First-principles data

At the GGA-PBE level, a Pt_Ru center in cubic ruthenium (Fm-3m) (1 out of 27) shows a ΔE_sub of -0.33 eV. According to GGA-PBE, a Mn_Fe center in cubic NiFeV₆ (Pm-3) (1 out of 4) has a ΔE_sub of 0.13 eV.